First-principles data

According to transition-state theory on rev-vdW-DF2//r2SCAN+rVV10, the reaction O-Ti(C5Me5)(OMe)2* + O3 → O-Ti(OMe)2(C5Me5O3)* (oxidant's insertion; following O-H* + Ti(C5Me5)(OMe)3 → O-Ti(C5Me5)(OMe)2* + MeOH; the grafted Ti is bonded to one O of the surface) on SiO2(101) surface (α-cristobalite) bearing 4.9 OH/nm² as single silanols (1.63 nm² simulation cell) (remark: not checked against measurements; its electronic state is in doubt; one determinant describes ozone poorly) has a log10 of the rate of crossing the barrier in s⁻¹ (from the gas at 1 Torr, per free site, 100 °C) of 1.2, a log10 of the rate of crossing the barrier in s⁻¹ (from the gas at 1 Torr, per free site, 200 °C) of 1.3, a log10 of the rate of crossing the barrier in s⁻¹ (from the gas at 1 Torr, per free site, 300 °C) of 1.4, a log10 of the rate of crossing the barrier in s⁻¹ (from the gas at 1 Torr, per free site, 400 °C) of 1.5, a log10 of the rate constant of crossing the barrier in s⁻¹ (from the adsorbed state, 100 °C) of 7.0 and a log10 of the rate constant of crossing the barrier in s⁻¹ (from the adsorbed state, 200 °C) of 8.0.